Formula  Symmetry  Theory  Remark  Energy of mixing from Zr5AlSn3 and Zr5GaSn3 in the P63/mcm structure [meV/atom]
Zr10AlGaSn6  P-31m  MS2  doubtful: it includes the strain energy of another functional's geometry  0.989